Task: estimate the transition-state theory on r2SCAN+rVV10 result for the reaction Hf(OiPr)4 → HfC12H28O4(H)* (in which the surface's Si-H bond parts, with what it took from the surface in brackets; Hf(OiPr)4 = tetraisopropoxohafnium) on Si(100)-(2×1), with one H on each dimer atom (2.36 nm² cell, gas at 10 Pa) (remark: this method missed its lab check on sticking probabilities; other bonds change too; the product can fall back, so it assumes a further step that takes 1 s; with estimated vibrations).
Answer: base-10 logarithm of the per-site net rate in s⁻¹ at 150 °C, assuming no competing reactions -11.5, base-10 logarithm of the per-site net rate in s⁻¹ at 250 °C, assuming no competing reactions -12.5, base-10 logarithm of the per-site net rate in s⁻¹ at 350 °C, assuming no competing reactions -13.2 and base-10 logarithm of the per-site net rate in s⁻¹ at 450 °C, assuming no competing reactions -13.7

Q: What does transition-state theory on rev-vdW-DF2//r2SCAN+rVV10 give for the reaction RuCpEt(CO)2 → Ru(C5H5)(CO)2* + Et* (RuCpEt(CO)2 = dicarbonyl(cyclopentadienyl)(ethyl)ruthenium) at a full inhibitor layer of aniline (bound by aniline → C6H6N* + ½ H2; 4.5 per nm²) on bare TiN(100) surface (1.78 nm² cell, gas at 10 Pa) (remark: not checked against measurements; from a constrained structure, not a true saddle; the final products' energy is unknown; the inhibitors move aside, over an unknown barrier; with estimated vibrations)?
A: The base-10 logarithm of the per-site net rate in s⁻¹ at 150 °C, assuming no competing reactions is -51.0, the base-10 logarithm of the per-site net rate in s⁻¹ at 250 °C, assuming no competing reactions is -41.3 and the base-10 logarithm of the per-site net rate in s⁻¹ at 350 °C, assuming no competing reactions is -34.7.

Q: What does transition-state theory on optB88-vdW//r2SCAN+rVV10 give for the reaction MoCl5 → MoCl4* + Cl* at a full inhibitor layer of benzoic acid (bound by PhCOOH + OH* → C7H5O2* + H2O; 4.5 per nm²) on amorphous Al2O3 with 7.2 OH per 100 Å² of surface (1.11 nm² cell, gas at 10 Pa) (remark: not checked against measurements; from a constrained structure, not a true saddle; one patch of a glass that a learned potential made; the final products' energy is unknown; the slab has a lower form; with estimated vibrations)?
A: The base-10 logarithm of the per-site net rate in s⁻¹ at 250 °C, assuming no competing reactions is -44.3, the base-10 logarithm of the per-site net rate in s⁻¹ at 400 °C, assuming no competing reactions is -35.0 and the base-10 logarithm of the per-site net rate in s⁻¹ at 550 °C, assuming no competing reactions is -29.0.

Task: estimate the transition-state theory on optB88-vdW//r2SCAN+rVV10 result for the reaction Ru(C5H5)(CO)2* + H2 → RuH(C5H5)(CO)2* + H* (with that H on an atom that held the fragment, and then RuC7H6O2 leaves to the gas) on amorphous Ta2O5 at an OH density of 4.7 nm⁻², with the O-Ru(C5H5)(CO)2* product of RuCpEt(CO)2 + O-H* → O-Ru(C5H5)(CO)2* + C2H6 (1.27 nm² cell, gas at 10 Pa) (remark: not checked against measurements; an upper limit; one patch of a glass that a learned potential made; the slab has a lower form).
Answer: base-10 logarithm of the per-site net rate in s⁻¹ at 150 °C, assuming no competing reactions -11.2, base-10 logarithm of the per-site net rate in s⁻¹ at 250 °C, assuming no competing reactions -8.4, base-10 logarithm of the per-site net rate in s⁻¹ at 350 °C, assuming no competing reactions -6.4 and base-10 logarithm of the per-site net rate in s⁻¹ at 450 °C, assuming no competing reactions -5.0

Task: estimate the transition-state theory on optB88-vdW//r2SCAN+rVV10 result for the reaction [C3H2N2]H* + Hf(NMe2)4 → [C3H2N2]Hf(NMe2)3* + HNMe2 (Hf(NMe2)4 = tetrakis(dimethylamido)hafnium) at a full inhibitor layer of imidazole (bound by imidazole → C3H3N2* + ½ H2; 6.1 per nm²), less one molecule per cell, on bare W(110) surface (1.48 nm² cell, gas at 10 Pa) (remark: not checked against measurements; with estimated vibrations).
Answer: base-10 logarithm of the per-site net rate in s⁻¹ at 150 °C, assuming no competing reactions -7.4, base-10 logarithm of the per-site net rate in s⁻¹ at 250 °C, assuming no competing reactions -7.2 and base-10 logarithm of the per-site net rate in s⁻¹ at 350 °C, assuming no competing reactions -7.1

Q: What does transition-state theory on rev-vdW-DF2//r2SCAN+rVV10 give for the reaction HfCl4 → HfCl3* + Cl* at a full inhibitor layer of butyltrihydroxysilane (bound by Si(nBu)(OH)3 + OH* → SiC4H11O3* + H2O; 4.2 per nm²) on amorphous HfO2 with 6.7 OH per nm² (1.19 nm² cell, gas at 10 Pa) (remark: not checked against measurements; a lower path may exist; from a constrained structure, not a true saddle; one patch of a glass that a learned potential made; the product can fall back, so it assumes a further step that takes 1 s; the reference layer relaxed to a lower form; the top is only an upper limit; the top may be a constrained point on the way into the layer; with estimated vibrations)?
A: The base-10 logarithm of the per-site net rate in s⁻¹ at 150 °C, assuming no competing reactions is -18.1, the base-10 logarithm of the per-site net rate in s⁻¹ at 250 °C, assuming no competing reactions is -17.2 and the base-10 logarithm of the per-site net rate in s⁻¹ at 350 °C, assuming no competing reactions is -16.6.

Q: What does transition-state theory on r2SCAN+rVV10 give for the reaction O-H* + Hf(NMe2)4 → O-Hf(NMe2)3* + HNMe2 (Hf(NMe2)4 = tetrakis(dimethylamido)hafnium) at a full inhibitor layer of aniline (bound by aniline + OH* → C6H6N* + H2O; 4.9 per nm²) on hydroxylated (0001) surface of wurtzite ZnO with 5.6 bridging OH groups per nm² (1.44 nm² cell, gas at 10 Pa) (remark: not checked against measurements; from a constrained structure, not a true saddle; the final products' energy is unknown; the polar slab has an unscreened field; with estimated vibrations)?
A: The base-10 logarithm of the per-site net rate in s⁻¹ at 150 °C, assuming no competing reactions is -77.3, the base-10 logarithm of the per-site net rate in s⁻¹ at 250 °C, assuming no competing reactions is -64.0 and the base-10 logarithm of the per-site net rate in s⁻¹ at 350 °C, assuming no competing reactions is -54.9.

Task: estimate the transition-state theory on optB88-vdW//r2SCAN+rVV10 result for the reaction [C4H9S]* + Ru(EtCp)2 → EtCp* + [C4H9S]Ru(EtCp) (Ru(EtCp)2 = bis(ethylcyclopentadienyl)ruthenium) at a full inhibitor layer of butanethiol (bound by BuSH → C4H9S* + ½ H2; 6.5 per nm²), less one molecule per cell, on bare NiAl(110) (0.92 nm² cell, gas at 10 Pa) (remark: not checked against measurements; a lower path may exist; an inhibitor lifts off the surface, over an unknown barrier; from a constrained structure, not a true saddle; the final products' energy is unknown; the reference layer relaxed to a lower form; with estimated vibrations).
Answer: base-10 logarithm of the per-site net rate in s⁻¹ at 150 °C, assuming no competing reactions -62.2, base-10 logarithm of the per-site net rate in s⁻¹ at 250 °C, assuming no competing reactions -50.4 and base-10 logarithm of the per-site net rate in s⁻¹ at 350 °C, assuming no competing reactions -42.3

Q: What does transition-state theory on r2SCAN+rVV10 give for the reaction C2H3O2* → CH3* + CO2 at a full inhibitor layer of acetic acid (bound by AcOH → C2H3O2* + ½ H2; 5.2 per nm²) on bare cubic TaN(100), distorted (1.54 nm² cell) (remark: this method missed its lab check on layers' densities and losses; a higher saddle may lie on the way; a structure isn't fully relaxed; faster ways of decomposing weren't searched; the ideal slab's distortion is peculiar to this cell; with estimated vibrations)?
A: The base-10 logarithm of the per-site net rate in s⁻¹ at 150 °C, assuming no competing reactions is -19.0, the base-10 logarithm of the per-site net rate in s⁻¹ at 250 °C, assuming no competing reactions is -12.8, the base-10 logarithm of the per-site net rate in s⁻¹ at 350 °C, assuming no competing reactions is -8.5 and the base-10 logarithm of the per-site net rate in s⁻¹ at 450 °C, assuming no competing reactions is -5.5.

Q: What does transition-state theory on rev-vdW-DF2//r2SCAN+rVV10 give for the reaction O-[C3H9Si]* + LaCp3 → O-La(C5H5)2* + [C3H9Si]C5H5 (LaCp3 = tris(cyclopentadienyl)lanthanum) at a full inhibitor layer of (dimethylamino)trimethylsilane (bound by SiMe3(NMe2) + H* → SiC3H9* + C2H7N; 2.8 per nm²) on amorphous SiO2 with 4.1 OH per 100 Å² of surface (1.45 nm² cell, gas at 10 Pa) (remark: not checked against measurements; a higher saddle may lie on the way; from a constrained structure, not a true saddle; one patch of a glass that a learned potential made; the slab has a lower form; the true top may be higher; with estimated vibrations)?
A: The base-10 logarithm of the per-site net rate in s⁻¹ at 150 °C, assuming no competing reactions is -23.2, the base-10 logarithm of the per-site net rate in s⁻¹ at 250 °C, assuming no competing reactions is -19.1 and the base-10 logarithm of the per-site net rate in s⁻¹ at 350 °C, assuming no competing reactions is -16.3.

Task: estimate the transition-state theory on rev-vdW-DF2//r2SCAN+rVV10 result for the reaction [C5H6O2]H* + Hf(OtBu)4 → [C5H6O2]Hf(OtBu)3* + tBuOH (Hf(OtBu)4 = tetrakis(tert-butoxo)hafnium) at a full inhibitor layer of acetylacetone (enol) (bound by Hacac → C5H7O2* + ½ H2; 2.5 per nm²) on bare Ru(0001) (1.57 nm² cell, gas at 10 Pa) (remark: not checked against measurements; with estimated vibrations).
Answer: base-10 logarithm of the per-site net rate in s⁻¹ at 150 °C, assuming no competing reactions -5.4, base-10 logarithm of the per-site net rate in s⁻¹ at 250 °C, assuming no competing reactions -5.2 and base-10 logarithm of the per-site net rate in s⁻¹ at 350 °C, assuming no competing reactions -5.2

Task: estimate the transition-state theory on rev-vdW-DF2//r2SCAN+rVV10 result for the reaction Mo(PhEt)* + H2 → MoH(PhEt)* + H* (with that H on an atom that held the fragment) on amorphous WO3 with 4.1 OH per nm² (a model of tungsten's native oxide), carrying the product of Mo(PhEt)2 → Mo(PhEt)* + PhEt (1.46 nm² cell, gas at 10 Pa) (remark: not checked against measurements; a higher saddle may lie on the way; a lower path may exist; a spin crossing wasn't calculated; one patch of a glass that a learned potential made; the path runs on past a lower product; the precursor's own reaction is doubtful; the product can fall back, so it assumes a further step that takes 1 s; with estimated vibrations).
Answer: base-10 logarithm of the per-site net rate in s⁻¹ at 150 °C, assuming no competing reactions -11.2, base-10 logarithm of the per-site net rate in s⁻¹ at 250 °C, assuming no competing reactions -10.9, base-10 logarithm of the per-site net rate in s⁻¹ at 350 °C, assuming no competing reactions -10.7 and base-10 logarithm of the per-site net rate in s⁻¹ at 450 °C, assuming no competing reactions -10.6

Task: estimate the transition-state theory on r2SCAN+rVV10 result for the reaction Ge-H* + MoOCl4 → Ge-(MoOCl4·H)* on Si0.5Ge0.5(100) with Si–Ge dimers each carrying OH on the Si and H on the Ge, the OH alternating sides along the row (1.22 nm² cell, gas at 10 Pa) (remark: this method missed its lab check on sticking probabilities; an electron probably moves on adsorption; one random arrangement of the alloy; the product can fall back, so it assumes a further step that takes 1 s; with estimated vibrations).
Answer: base-10 logarithm of the per-site net rate in s⁻¹ at 150 °C, assuming no competing reactions -13.8, base-10 logarithm of the per-site net rate in s⁻¹ at 250 °C, assuming no competing reactions -11.4, base-10 logarithm of the per-site net rate in s⁻¹ at 350 °C, assuming no competing reactions -9.9 and base-10 logarithm of the per-site net rate in s⁻¹ at 450 °C, assuming no competing reactions -9.5

Q: What does transition-state theory on r2SCAN+rVV10 give for the reaction HfCpCl3 → Hf(C5H5)Cl2* + Cl* (HfCpCl3 = trichloro(cyclopentadienyl)hafnium) on OH-terminated disordered RuO2 layer on Ru(0001) at 3.8 OH/nm², modelling native ruthenium oxide (1.57 nm² cell, gas at 10 Pa) (remark: this method missed its lab check on sticking probabilities; a structure isn't fully relaxed; an unconfirmed saddle; includes a change of the surface's moments; one patch of a glass that a learned potential made; the product can fall back, so it assumes a further step that takes 1 s; with estimated vibrations)?
A: The base-10 logarithm of the per-site net rate in s⁻¹ at 150 °C, assuming no competing reactions is 0.7, the base-10 logarithm of the per-site net rate in s⁻¹ at 250 °C, assuming no competing reactions is 0.6, the base-10 logarithm of the per-site net rate in s⁻¹ at 350 °C, assuming no competing reactions is 0.4 and the base-10 logarithm of the per-site net rate in s⁻¹ at 450 °C, assuming no competing reactions is 0.2.

Task: estimate the transition-state theory on ωB97M-V//r2SCAN+rVV10 result for the reaction [C6H5O]* + Hf(NMe2)4 → NMe2* + [C6H5O]Hf(NMe2)3 (Hf(NMe2)4 = tetrakis(dimethylamido)hafnium) at a full inhibitor layer of phenol (bound by phenol → C6H5O* + H*; 1.7 per nm²), less one molecule per cell, on a-Si3N4 with 4.3 NH2/nm² and 4.3 NH/nm² (1.16 nm² cell, gas at 10 Pa) (remark: not checked against measurements; from a constrained structure, not a true saddle; its edge-sharing tetrahedra may be unusually reactive; one patch of a glass that a learned potential made; the slab has a lower form; with estimated vibrations).
Answer: base-10 logarithm of the per-site net rate in s⁻¹ at 150 °C, assuming no competing reactions -5.8, base-10 logarithm of the per-site net rate in s⁻¹ at 250 °C, assuming no competing reactions -5.9 and base-10 logarithm of the per-site net rate in s⁻¹ at 350 °C, assuming no competing reactions -5.9

Task: estimate the transition-state theory on r2SCAN+rVV10 result for the reaction [C4H9S]* + SiH2(NEt2)2 → NEt2* + [C4H9S]SiH2(NEt2) (SiH2(NEt2)2 = bis(diethylamino)silane) at a full inhibitor layer of butanethiol (bound by BuSH → C4H9S* + ½ H2; 6.1 per nm²), less one molecule per cell, on bare Cu(111) surface (1.48 nm² cell, gas at 10 Pa) (remark: not checked against measurements; from a constrained structure, not a true saddle; the final products' energy is unknown; with estimated vibrations).
Answer: base-10 logarithm of the per-site net rate in s⁻¹ at 150 °C, assuming no competing reactions -38.8, base-10 logarithm of the per-site net rate in s⁻¹ at 250 °C, assuming no competing reactions -31.9 and base-10 logarithm of the per-site net rate in s⁻¹ at 350 °C, assuming no competing reactions -27.2

Q: What does transition-state theory on optB88-vdW//r2SCAN+rVV10 give for the reaction C4H7O* + H2 → butanal + H* at a full inhibitor layer of butanal (bound by butanal → C4H7O* + ½ H2; 5.4 per nm²) on bare Pt(111) surface (1.67 nm² cell, gas at 10 Pa) (remark: r2SCAN+rVV10 missed its lab check on layers' densities and losses; a barrierless path may exist; a higher saddle may lie on the way; an unconfirmed saddle; the loss may only thin the layer)?
A: The base-10 logarithm of the per-site net rate in s⁻¹ at 150 °C, assuming no competing reactions is -5.9, the base-10 logarithm of the per-site net rate in s⁻¹ at 250 °C, assuming no competing reactions is -4.2, the base-10 logarithm of the per-site net rate in s⁻¹ at 350 °C, assuming no competing reactions is -3.1 and the base-10 logarithm of the per-site net rate in s⁻¹ at 450 °C, assuming no competing reactions is -2.3.

Task: estimate the transition-state theory on optB88-vdW//r2SCAN+rVV10 result for the reaction C4H9S* + H* → BuSH at a full inhibitor layer of butanethiol (bound by BuSH + OH* → C4H9S* + H2O; 5.8 per nm²) on hydroxylated (0001) face of hexagonal La2O3 at an areal OH density of 10.0 nm⁻² (1.20 nm² cell) (remark: r2SCAN+rVV10 missed its lab check on layers' densities and losses; the loss may only thin the layer; the slab has a lower form; the surface has many forms, and lower ones may exist).
Answer: base-10 logarithm of the per-site net rate in s⁻¹ at 150 °C, assuming no competing reactions 2.5, base-10 logarithm of the per-site net rate in s⁻¹ at 250 °C, assuming no competing reactions 5.5, base-10 logarithm of the per-site net rate in s⁻¹ at 350 °C, assuming no competing reactions 7.5 and base-10 logarithm of the per-site net rate in s⁻¹ at 450 °C, assuming no competing reactions 8.8

Q: What does transition-state theory on rev-vdW-DF2//r2SCAN+rVV10 give for the reaction Ru(EtCp)* + H2 → RuH(EtCp)* + H* (with that H on an atom that held the fragment) on Cu2O(100) with 5.6 bridging OH per nm² (a model of copper's native oxide), carrying the product of O-H* + Ru(EtCp)(NC4H4) → O-Ru(EtCp)* + pyrrole (1.43 nm² cell, gas at 10 Pa) (remark: not checked against measurements; a lower path may exist; the precursor's own reaction is doubtful; the product can fall back, so it assumes a further step that takes 1 s; with estimated vibrations)?
A: The base-10 logarithm of the per-site net rate in s⁻¹ at 150 °C, assuming no competing reactions is -18.9, the base-10 logarithm of the per-site net rate in s⁻¹ at 250 °C, assuming no competing reactions is -17.2, the base-10 logarithm of the per-site net rate in s⁻¹ at 350 °C, assuming no competing reactions is -16.1 and the base-10 logarithm of the per-site net rate in s⁻¹ at 450 °C, assuming no competing reactions is -15.3.